We ran DFT-PBEsol on GaAl$_{2}$Mn [P6$_{3}$/mmc, no. 194] and found that its density is 5.127 g/cm³, its mean distance to the nearest neighbour is 2.473 Å, its lattice constant a is 4.121 Å, its lattice constant c is 7.868 Å and its mean distance from Ga to its 3 nearest neighbours is 2.379 Å.
When YCu3P2 [P-3m1] is calculated with DFT-r2SCAN, the energy of formation is -0.65 eV per atom.
When PdZnO2 [R-3m] is calculated with MS-B86bl, the density of states within about 0.4 eV of the Fermi level is 0.606 states/eV per atom.
We ran DFT-PBEsol on Sc$_{2}$AsS [R$\bar{3}$m, no. 166] and found that its energy of formation is -1.74 eV per atom.
We ran PET-OMat-S (machine-learned potential) on Rh2Cu3Ni3 [Pmmm] (1 + 1 superlattice) and found that its shear modulus (Hill average) is 66.92 GPa, its Young's modulus (Hill average) is 178.8 GPa, its Poisson's ratio (Hill average) is 0.336, its longitudinal speed of sound in a polycrystal is 5.243 km/s, its transverse speed of sound in a polycrystal is 2.608 km/s and its elastic Debye temperature is 379.8 K.
When Pd4Ag2ZnHg [P4/mmm] (1 + 1 superlattice) is calculated with DFT-PBEsol, the density of states within about 0.4 eV of the Fermi level is 0.280 states/eV per atom.
We ran WC on InAu$_{4}$La [F$\bar{4}$3m, no. 216] (remark: doubtful: it includes the strain energy of another functional's geometry) and found that its energy of formation is -0.49 eV per atom.
We ran DFT-r2SCAN on U$_{2}$SbAsSe$_{2}$ [P$\bar{4}$m2, no. 115] (superlattice with 1/1 periodicity) and found that its density of states within about 0.4 eV of the Fermi level is 0.822 states/eV per atom, its spin polarisation near the Fermi level is 80.52 % and its largest spin moment on one atom is 2.521 μB.
When ZnMgPN$_{3}$ [Cm, no. 8] (superlattice with 2/2 periodicity) is calculated with PET-OMat-S (machine-learned potential), the energy of formation is -0.71 eV per atom.
When NiAu$_{2}$Li$_{2}$ [P4/mmm, no. 123] (superlattice with 1/1 periodicity) is calculated with DFT-PBEsol (remark: doubtful: the average over energy may be far from the value at the Fermi level itself, and can even change the other way), the density of states within about 0.4 eV of the Fermi level is 0.565 states/eV per atom.
We ran PET-OMAD-S (machine-learned potential) on Al$_{3}$SbTe$_{2}$ [I4/mmm, no. 139] and found that its elastic constant C44 is 29.21 GPa, its highest zone-centre vibration of the computed cell is 209.3 cm⁻¹, its Poisson's ratio (Hill average) is 0.281, its longitudinal speed of sound in a polycrystal is 4.463 km/s, its transverse speed of sound in a polycrystal is 2.465 km/s and its elastic Debye temperature is 285.1 K.
When YSiGe [P6/mmm, no. 191] (superlattice with 1/1 periodicity) is calculated with mBEEF, the density of states within about 0.4 eV of the Fermi level is 0.451 states/eV per atom.